## trigonal W2Zr2S7Se [P3m1, #156]
TM results
electronic density of states near the Fermi level (within about 0.4 eV): 0.269 states/eV per atom

## tetragonal GeSi5 [I-4m2, #119]
PBEsol results
mean atomic volume: 20.5 Å^3/atom

## triclinic KSeO4 [P-1, #2]
OFR2 results
mean atomic volume: 16.5 Å^3/atom

## orthorhombic ordered W1.5Mo3.5Ta [Immm, #71]
HISS results
electronic density of states near the Fermi level (within about 0.4 eV): 0.343 states/eV per atom